Simulation summary

Formula, Space group, Theory, Remark, ΔE_mix vs. Pm-3m AgCd and Pm-3m AgLi [meV/atom]
Ag3LiCd2, P-3m1, DFT-PBEsol, doubtful, -30.69
Ag3Li2Cd, P-3m1, DFT (LDA), doubtful, -31.17